We ran r2SCAN on Y2Pt8B (space group Amm2) and found that its second-order elastic constant C11 is 321 GPa, its second-order elastic constant C12 is 159 GPa, its second-order elastic constant C13 is 130 GPa, its second-order elastic constant C22 is 230 GPa, its second-order elastic constant C23 is 150 GPa and its second-order elastic constant C33 is 243 GPa. When double perovskite LiPr2OsO6 is calculated with r2SCAN, the second-order elastic constant C46 is 5.8 GPa.